[r²SCAN] tetragonal CaGa4 (I4/mmm): mean atomic volume = 19.9 Å³ per atom
[r²SCAN+rVV10] monoclinic SiB4CP4(31-2) (Cm) (remark: may be polar): surface energy σ = 2.90 J m⁻²
[r²SCAN] orthorhombic Ta2Os5Ga2(191) (Cmcm): E_vac − EF = 4.77 eV
[LAK] tetragonal ordered Mg0.5Zn0.5P2 (P41): ρ = 2.72 g cm⁻³, decomposition energy ΔEd (compound minus competing phases) = 20 meV/atom
[r²SCAN] orthorhombic ordered LiMg0.3Zn0.7N (C222): net magnetic moment μ = 0.00 Bohr magnetons per atom
[r²SCAN+rVV10] cryolite-type Na3ScF6(001): surface energy σ = 0.60 J m⁻²
[r²SCAN] Ho4Si2As3 (P-3m1): mean atomic volume = 22.2 Å³ per atom
[HSE06, as a correction to r²SCAN+rVV10] hexagonal FrRbS(11-20) (P-62m): IP (HSE06) = 2.54 eV, electron affinity χ of the lowest-energy surface calculated with HSE06 = 0.03 eV
[r²SCAN] Zn8Be23GeTe32 (P-42m), (101) surface: surface energy σ = 0.33 J m⁻²
[r²SCAN+rVV10] rhombohedral Si2O3Cl2 (R-3): mean atomic volume = 19.0 Å³ per atom
[r²SCAN] orthorhombic ZnUO4 (Pbcn): elastic shear modulus = 53 GPa, elastic modulus = 141 GPa
[r²SCAN] Hf3BO (Pnma), (011) surface: E_vac − EF = 3.81 eV
[r²SCAN+rVV10] tetragonal Mg2SiSe4 (I-4): mean atomic volume = 25.2 Å³ per atom
[HSE] cubic Ca6HfO8 (Fm-3m): high-frequency dielectric constant = 3.21, frequency of the softest optical mode at the Brillouin-zone center = 119 cm-1, highest optical phonon frequency for q → 0 including the nonanalytic term = 625 cm-1
[r²SCAN] tetragonal LaNiGe(001) (P4/nmm), no spin: E_vac − EF = 2.04 eV
[r²SCAN] Na3Cu3P2 (R-3m): bulk modulus K = 43 GPa